## HZO (HfZrO₄) (P2₁), bismuth incorporated on the hafnium sublattice (Bi_Hf), an ordered alloy
DD-RSH-CAM results
distance from the Bi atom to its nearest neighbour, O (charge +1): 2.03 Å
displacement of the Bi atom from the lattice site (charge +1): 0.05 Å
distance from the Bi atom to its nearest neighbour, O (charge -1): 2.18 Å
displacement of the Bi atom from the lattice site (charge -1): 0.10 Å

## α-tellurium dioxide (P4₁2₁2), bismuth incorporated on the tellurium sublattice (Bi_Te)
DD-RSH-CAM results
remark: this charge state isn't settled
distance from the Bi atom to its nearest neighbour, O (charge +3): 2.10 Å
displacement of the Bi atom from the lattice site (charge +3): 0.56 Å
distance from the Bi atom to its nearest neighbour, O (charge +2): 2.26 Å
displacement of the Bi atom from the lattice site (charge +2): 0.92 Å
distance from the Bi atom to its nearest neighbour, O (charge +1): 2.09 Å
displacement of the Bi atom from the lattice site (charge +1): 0.51 Å